Computed values

compound  case  functional  remark  E_sol vs. Gd₂O₃ (bixbyite, consumed) and HfO₂ (monoclinic, released) [eV per Gd]
free-standing (001) slab of monoclinic (P21/c) HfO₂ with 6 cation layers  2×1 cell, bare, doped with 2 Gd for Hf and 1 O vacancy per 53 Å² cell, dopants in the outermost cation layer  one-shot HSE06 on r2SCAN+rVV10 orbitals and geometries  not checked against measurements; includes a lasting rearrangement of the host  -0.242